| crystal | system | method | remark | log10 of an upper bound on the high-pressure rate constant in s⁻¹ (200 °C) | log10 of an upper bound on the high-pressure rate constant in s⁻¹ (300 °C) | log10 of an upper bound on the high-pressure rate constant in s⁻¹ (400 °C) |
|---|---|---|---|---|---|---|
| the gas-phase reaction SiEt → Si + Et | - | a collision-limit estimate on r2SCAN-D4//PBE0-D3(BJ) | not checked against measurements | -11.5 | -6.6 | -3.1 |
| gas-phase reaction TiI3 → TiI2 + I | - | a collision-limit estimate on r2SCAN-D4//PBE0-D3(BJ) | not checked against measurements | -16.5 | -10.8 | -6.7 |
| gas-phase reaction AsH2(iPr) → AsH2 + iPr | - | a collision-limit estimate on ωB97M-V//PBE0-D3(BJ) | not checked against measurements | -7.6 | -3.0 | 0.2 |
| gas-phase reaction FeBr → Fe + Br | - | a collision-limit estimate on r2SCAN-D4//PBE0-D3(BJ) | not checked against measurements; a ground state's spin is unsure | -19.9 | -13.8 | -9.6 |
| the gas-phase reaction SnCl4(PMe3) → SnCl4 + PMe3 | - | a collision-limit estimate on r2SCAN-D4//PBE0-D3(BJ) | not checked against measurements | 8.0 | 9.8 | 11.0 |
| gas-phase reaction SbH2(NEt2) → SbH2 + NEt2 | - | a collision-limit estimate on ωB97M(2)//PBE0-D3(BJ) | not checked against measurements | -4.0 | -0.1 | 2.6 |
| the gas-phase reaction SiMe3(hmds) → SiMe3 + hmds | hmds: bis(trimethylsilyl)amido | a collision-limit estimate on CCSD(T)//PBE0-D3(BJ) | not checked against measurements | -28.7 | -19.9 | -13.7 |
| gas-phase reaction Nb(NtBu)(OH)3 → Nb(NtBu)(OH)2 + OH | - | a collision-limit estimate on ωB97M(2)//PBE0-D3(BJ) | not checked against measurements | -35.0 | -25.6 | -19.0 |